formula	symmetry	system	functional	remark	result
Ba$_7$La$_{16}$Cu$_4$Pt$_4$VO$_{40}$	P1, #1	-	DFT-HSE06	-	enthalpy of formation -2.7 eV atom⁻¹
Ta$_5$W$_3$	Im$\bar{3}$m, #229	nonmagnetic calculation	r2SCAN+rVV10	-	volume 17 Å^3/atom
La3Al4Si6	P-3m1	-	DFT-r2SCAN	-	enthalpy of formation -0.5 eV atom⁻¹
YRhO$_3$ (100) surface	Pnma, #62	-	HSE06, as a correction to r2SCAN+rVV10	about 1.1 eV less on a face of like energy	ionization energy I from DFT-HSE06 5.67 eV; hybrid-functional (HSE06) electron affinity at the most stable facet 3.04 eV
RuIn$_3$ (100) surface	P4$_2$/mnm, #136	-	r2SCAN+rVV10	-	ionisation potential from a semi-local functional 4.18 eV; electron affinity E$_{ea}$ calculated with a semilocal XC functional 3.92 eV
Gd$_2$Tl	P6$_3$/mmc, #194	-	DFT-r2SCAN	-	theoretical E$_g$ 0.0 eV
SrAl$_2$Si$_2$ (10$\bar{1}$1) surface	P$\bar{3}$m1, #164	-	DFT-r2SCAN	-	r2SCAN-calculated fluorine adsorption energy ΔE_F -1.627 eV
K$_2$SnSe$_2$	P2$_1$/c, #14	As substituting for Se	the study of a defect (r2SCAN+rVV10, against HSE06's band edges, with one trapped carrier's self-interaction removed)	-	formation energy of the defect with the Fermi level at mid-gap, under growth conditions that favour it 0.41 eV
Sc$_6$In$_2$N	Fm$\bar{3}$m, #225	-	DFT-PBEsol	-	mass density 4.83 g/cc; energy relative to competing phases 20 meV/atom; electronic DOS g(E$_F$) 0.84 per eV per atom
Ir4CuB3	Pmmm	(001) surface	RPBE	on the Ir side of (001), next to Ir	dissociative adsorption barrier of gas-phase H$_2$O (RPBE) 0.58 eV; activation barrier E$_a$ for H$_2$O(ads) dissociation calculated with the RPBE functional 0.72 eV; RPBE transition-state energy for H$_2$O dissociation 0.578 eV; dissociative chemisorption energy of H$_2$O with fragments on neighbouring sites at the RPBE level -0.06 eV
Zr4CuGe	I422	-	DFT-r2SCAN	-	bulk elastic modulus 117 GPa
Lu$_2$NiIn$_2$Sn$_4$ (041) surface	Cmmm, #65	nonmagnetic calculation	DFT-r2SCAN	-	surface energy 0.9 J/m2